Simulation summary

a-HfO2 (6.7 OH/nm²), reaction C3H9OSi* + H* → C3H10OSi at a full inhibitor layer of methoxytrimethylsilane (bound by SiMe3(OMe) + H* → SiC3H9* + CH4O; 2.5 per nm²), cell footprint 1.19 nm² by transition-state theory on r2SCAN+rVV10 (remark: this method missed its lab check on layers' densities and losses; one patch of a glass that a learned potential made) -> Arrhenius activation energy of the forward reaction at 250 °C 0.71 eV, base-10 logarithm of the forward frequency factor in s⁻¹ at 250 °C 12.4, common logarithm of the forward-reaction rate coefficient in s⁻¹ at 250 °C 5.6, Arrhenius activation energy for product desorption into the gas phase at 250 °C 1.41 eV, log10 of the prefactor of desorption of the gaseous product in s⁻¹ at 250 °C 18.4, decadic logarithm of the rate constant for release of the gaseous product from the surface in s⁻¹ at 250 °C 4.8